Simulation summary

Q: What does r2SCAN with HSE06 band edges give for a H<sub>i</sub> center in rhombohedral Ag<sub>3</sub>NO<sub>3</sub>Se in R3c (equilibrated with the crystal's decomposition phases) (remark: further charges may be stable)?
A: The defect formation energy of the +1 charge state for E<sub>F</sub> at the valence band edge is 0.03 eV and the defect formation energy of the -1 charge state for E<sub>F</sub> at the valence band edge is 4.41 eV.